DFT results

Compound; Symmetry; Theory; Remark; E_form [eV atom⁻¹]
YAuGa; P63/mmc; LDA; -; -0.90
monoclinic ordered Mg0.5Zn0.25Cd0.25Se; Cm; WC; -; -0.92
monoclinic LiScSTe; Cc; PBEsol; -; -1.28
cubic MgScCu2; Fm-3m; LDA; -; -0.22
orthorhombic Ga2B3P5; Imm2; SCAN; doubtful: it includes the strain energy of another functional's geometry; -0.31
monoclinic ordered RbBeBr0.5Cl2.5; Cm; PBEsol; -; -1.70
cubic LaAg4In; F-43m; r²SCAN+D3(BJ); doubtful: it includes the strain energy of another functional's geometry; -0.29
monoclinic ZrTiSnS6; Cm; r²SCAN+D3(BJ); -; -1.31
Ba2Zn3Si; P-6m2; optPBE-vdW; -; -0.34
tetragonal Sc2O; I41/amd; r²SCAN+D3(BJ)-ATM; -; -2.20
Al2PAs; R-3m; r2SCAN; -; -0.32
tetragonal MnIr2Ga; P4/mmm; r²SCAN-L; doubtful: it includes the strain energy of another functional's geometry; -0.41